tetragonal Ga2S2Te (space group I4_1md) was studied in B3LYP, where its computed largest gap near EF equals 3.416 eV and its computed gap between the highest occupied and lowest unoccupied levels equals 3.416 eV.